DFT results

According to TASK on r²SCAN geometries, AlP (space group F-43m) doped with Si to 1.5×10²¹ cm⁻³ (6.25% substitution of Al) (neutral dopants on a regular lattice, r2SCAN cell of the dopant-free crystal, SOC off) (remark: not checked against measurements) has a number of free electrons donated by each dopant atom of 1. According to ωB97M-V/SMD//B3LYP-D4, the aqueous cleavage of the Si-N bond of Si(OH)F2-NHSiH3 (a cluster model of silicon nitride) by HO2⁻ (keeping its O-O bond) (3 further explicit waters, etchant at 1 mol/L, associative path) (remark: this method missed its lab check) has a reactant-complex free energy at 25 °C, referenced to the free reactants of -28.1 kJ/mol, a first transition-state free energy referenced to the reactants at infinite separation (silicon–oxygen bond formation, 25 °C) of 14.3 kJ/mol, a ΔG for forming the first intermediate, an adduct, from the separate reactants at 25 °C of -34.8 kJ/mol, a free energy of intermediate 2 (an adduct) with respect to the isolated reactants at 25 °C of 2.3 kJ/mol, a ΔG‡ for H transfer via TS3 measured from the separated reactants at 25 °C of 11.2 kJ/mol and an Int3 adduct free energy vs. free reactants (25 °C) of 8.2 kJ/mol.